According to ωB97M-V//ωB97X-D3(BJ), the gas-phase ligand exchange Ir(acac)(CO)2 + SiH(CH3)3 → IrH(CO)2 + Si(CH3)3(OC(CH3)(CHC(CH3)(O))) (acac: acetylacetonate) has a Eckart tunneling factor at the highest transition state (100 °C) of 1, a Eckart tunneling factor at the highest transition state (200 °C) of 1, a Eckart tunneling factor at the highest transition state (300 °C) of 1 and a Eckart tunneling factor at the highest transition state (400 °C) of 1. According to DFT-r2SCAN, NiAl (space group Pm-3m, No. 221) ((111) biaxial tension, equal in-plane strains, zero out-of-plane normal stress) (remark: past the first instability in r2SCAN) has a stiffness of the softest long-wavelength acoustic wave (at 10% biaxial strain) of 12.6 GPa and a stiffness of the softest long-wavelength acoustic wave (at 16% biaxial strain) of -4.1 GPa.